First-principles data

compound	symmetry	case	experiment	functional	remark	surface energy [J/m²]
zinc-blende InP	F-43m	(110) surface, 10.4 Å film	surface energy 0.86 J/m² ((110) face, fracture surface energy)	PET-OMat-S (machine-learned potential)	-	0.58
BaSe2	C2/c	(010) surface, 7.2 Å film	-	GGA-PBE	doubtful: it includes the strain energy of another functional's geometry	0.60